DFT results

Task: estimate the r²SCAN+rVV10 result for a single Ru adatom at an A step (with a square microfacet) of Re(0001).
Answer: d_NN(Re) at the step foot 2.50 Å, net Bader charge at the bottom of the step -0.30 e and size of the Hirshfeld local spin moment at the step foot 0.00 Bohr magnetons